| Crystal | Symmetry | Case | Method | Result | experimental value |
|---|---|---|---|---|---|
| dreyerite (bismuth vanadium tetraoxide) | - | - | r²SCAN+rVV10 | density 6.33 g/cm³; energy above competing phases 18 meV/atom; cohesive energy 5.30 eV/atom | density 6.25 g/cm³ (dreyerite, X-ray) |
| TmCoO3 (thulium cobaltite) | Pnma | - | r²SCAN+rVV10 | formation energy -2.76 eV per atom | - |
| LiGdCu6O8 | P2/m | - | r²SCAN+U | volume 10.5 Å³ per atom | - |
| Mo4FeB3 | I4/mcm | - | r2SCAN | density 8.80 g/cm³; energy above competing phases 24 meV/atom; cohesive energy 6.11 eV/atom; states at Fermi level 0.47 per eV per atom | - |
| MgCd2Se3 | Cmc21 | temperature: 300 | r²SCAN+rVV10 | lattice thermal conductivity along c at 300 K by the Boltzmann equation in r2SCAN 4.38 W/(m K) | - |
| Fe4(PO4)3 | Cc | - | r²SCAN+U | largest atomic moment 3.98 μB; magnetisation 0.00 T; lead of parallel spins over the best other order -17 meV per magnetic atom | - |
| TiGeTe4 | Cmc21 | - | phonons at Γ and the response to a field (r²SCAN+rVV10) | static permittivity, as AMSET was given it 20.7; polar phonon's effective energy 15 meV | - |
| La2O2Te (lanthanum oxytelluride) | P-3m1 | (01-11) facet | r²SCAN+rVV10 | surface energy 0.59 J/m² | - |